- Fe$_2$CoNi$_2$ (space group I4mm, tetragonal), -3.6% strain applied along the [001] axis: MEAM (force field) E$_{strained}$ − E$_{unstrained}$ 5.969 meV per atom, applied uniaxial stress (σ > 0 for tension) -4.425 GPa
- ordered HfS$_{1.5}$Se$_{0.5}$ (space group P3m1, trigonal): rVV10 heat of formation -1.61 eV/atom
- Sb2SeTe2, sheet, +1.5% uniaxial strain along a shortest lattice vector, other dimensions held: r²SCAN E$_{strained}$ − E$_{unstrained}$ 1.367 meV per atom, uniaxial stress (tension positive) 0.983 N/m
- CoAgCu (space group P3m1): AM05 theoretical band gap 0.00 eV
- LaYNb$_2$O$_8$ (space group C2, monoclinic): optB88-vdW (remark: doubtful) harmonic mean of the directional hole effective masses 1.775 mₑ
- GaSbSeTe$_2$, nanosheet, with the lattice vectors of InSbSeTe$_2$: HSE03 (remark: doubtful) IP 5.16 eV
- Mg$_4$HfZrO$_8$ (space group C2/m, monoclinic): r²SCAN average Zr-site bond length (6 nearest neighbors) 2.100 Å
- Y3In5N8 (space group Cmm2), on the lattice of Y3Sc5N8: PW91 (remark: doubtful) harmonic mean of the directional hole effective masses 0.632 mₑ
- vacancy-ordered double perovskite dicesium tin hexaiodide, -1.5% strain applied along the [111] axis: TPSS (remark: doubtful) harmonic mean of the directional hole effective masses 0.997 mₑ
- Mo (space group Im-3m): GGA-PBE lattice parameter along the a axis 3.161 Å, ρ$_{calc}$ 10.09 g cm⁻³, average nearest-neighbor distance 2.738 Å [experimental value: a = 3.15 Å (bcc, 298 K), density 10.2 g/cm³ (cubic)]
- In$_2$AlN$_3$ (space group I-4m2, tetragonal), with the lattice vectors of Ga$_2$AlN$_3$: GGA-PBE average nearest-neighbor distance 1.916 Å, average In-site bond length (4 nearest neighbors) 2.027 Å
- NiAs-type RhBi: CHGNet 0.3.0 (machine-learned potential) lowest zone-center optical phonon frequency (negative if imaginary) 45.62 cm⁻¹
- WHfO$_4$ (space group P2$_1$/c, monoclinic): GGA-PBEsol theoretical band gap 0.00 eV
- Hf$_2$ZrNbO$_8$ (space group Pmm2, orthorhombic): SevenNet-l3i5 (machine-learned potential) heat of formation -3.14 eV/atom
- In$_2$GaAl$_3$N$_6$ (space group Cm, monoclinic): PET-OMat-S (machine-learned potential) VRH shear modulus G 90.56 GPa, Young's modulus (Voigt–Reuss–Hill average) 228.4 GPa, Poisson's ratio from the Hill-averaged bulk and shear moduli 0.261, hardness (Vickers, empirical estimate) 13.67 GPa, longitudinal acoustic velocity (polycrystalline average) 7.367 km/s, polycrystalline transverse sound velocity 4.188 km/s
- Ti$_7$NbC$_4$ (space group R3m, rhombohedral), -1.2% (10-10) biaxial strain: GFN1-xTB (tight binding) V/N 11.8 Å³ per atom
- CsAsF6 (space group R-3): HSE06@PBE theoretical E$_g$^dir 8.334 eV
- BaCd2CSe (space group P3m1), +1% biaxial strain in the (0001) plane: LDA V/N 22.6 Å³ per atom
- HfSn$_3$S$_8$ (space group C2/m, monoclinic): r2SCAN+D3(BJ) lattice parameter along the a axis 13.41 Å, unit-cell parameter b 3.645 Å, unit-cell edge length c 12.69 Å, ρ$_{calc}$ 4.779 g cm⁻³, average nearest-neighbor distance 2.554 Å, conventional unit cell angle β 117.6 °
- LiNbS$_2$ (space group P-6m2, hexagonal), under biaxial strain of -1.5% in the (0001) plane, other dimensions fixed: GGA-PBEsol electronic DOS in a window of about ±0.4 eV centered on the Fermi energy 0.323 states/eV per atom, E$_{strained}$ − E$_{unstrained}$ 4.955 meV per atom, avg. in-plane stress (+ = tension) -3.233 GPa
- Mg$_7$SSe$_6$ (space group Imm2, orthorhombic): GGA-PBEsol harmonic mean of the directional hole effective masses 0.814 mₑ
- Y$_5$Rh$_{11}$Co$_4$C$_4$ (space group P4/mmm, tetragonal): GGA-PBE net magnetic moment μ 0.00 Bohr magnetons per atom
- Ga$_3$As$_2$Sb (space group P3m1, trigonal): GGA-PBEsol lattice parameter along the a axis 4.115 Å, unit-cell edge length c 10.08 Å, ρ$_{calc}$ 5.400 g cm⁻³, average nearest-neighbor distance 2.480 Å, shortest Ga–neighbor distance in the first coordination shell 2.444 Å, maximum distance from Ga to its first-shell neighbors 2.642 Å
- nickel gallium oxide (NiGa$_2$O$_4$) (space group R3m, rhombohedral): GGA-PBE V/N 10.6 Å³ per atom